- Rb3Cu2PdCl9 [P-3m1]: r²SCAN+U m(Cu) 0.16 μB, m(Pd) -0.33 μB
- YMg5Au2 [Immm]: r2SCAN 400–700 nm absorption cross section per volume of a sphere in water in the small-particle limit 19 μm²/μm³, 700–1350 nm absorption cross section per volume of a sphere in water in the small-particle limit 4.1 μm²/μm³
- Na3U3NpN8 [R-3m]: HSE06 calculated band-gap energy 2.22 eV
- Nb4SnC2Se [P-6m2]: r2SCAN EFG V_zz (Sn) -27.0 ×10²¹ V/m², Sn-site field-gradient asymmetry parameter 0.00, EFG V_zz (C) 0.30 ×10²¹ V/m², C-site field-gradient asymmetry parameter 0.00, EFG V_zz (Se) 8.50 ×10²¹ V/m², Se-site field-gradient asymmetry parameter 0.00
- Y2NiRu [Fm-3m]: r2SCAN formation energy from the elements -0.34 eV atom⁻¹
- Na5CuO4 [P4/nmm]: r2SCAN first-neighbor distance r(Cu–O) 1.85 Å, first-neighbor distance r(Na–O) 2.31 Å, nearest-neighbour spacing d(Na–Na) 2.35 Å
- NiRhB [C2/m]: r2SCAN hyperbolic spectral bandwidth Δ(ħω) 0.00 eV, average interband dielectric loss factor ε″ over the 800–2500 nm band 52
- hexagonal praseodymium sesquioxide: r2SCAN (remark: 4f levels left out) ΔE_hull 0.0 meV atom⁻¹, crystallographic density D_x 6.85 g cm⁻³; vs lab value: density = 7.07 g/cm³ (hexagonal)
- Rb2Pu3RuO12 [P2]: r2SCAN first-neighbor distance r(Ru–O) 1.84 Å, first-neighbor distance r(Pu–O) 1.95 Å, first-neighbor distance r(Rb–O) 3.02 Å
- Ca2Ni4ZnGa3 [P-4m2]: r2SCAN number of electrons in occupied 4p states per Ga atom 2.8, band center ε_4p − E_F of occupied Ga states -2.78 eV
- Heusler ScPd2In [Fm-3m]: r2SCAN formation energy from the elements -0.88 eV atom⁻¹
- KLi6IrO6 [R-3m]: r2SCAN compression modulus 101 GPa
- V4SiSb2 [I4/mcm]: r2SCAN logarithmic derivative of the magnetic moment with respect to volume 2.81, modulus of hydrostatic compression 88.2 GPa
- TlUO2(HSeO3)(SeO3) [P21/c]: r2SCAN energy offset between the first and second valence bands 0.00 eV
- aragonite-type lanthanum orthoborate: r2SCAN elastic tensor component C44 63.8 GPa, elastic tensor component C55 62.9 GPa, elastic tensor component C66 41.5 GPa
- AmHf(BO3)2 [R-3c]: r2SCAN cell volume per atom 12.2 Å³/atom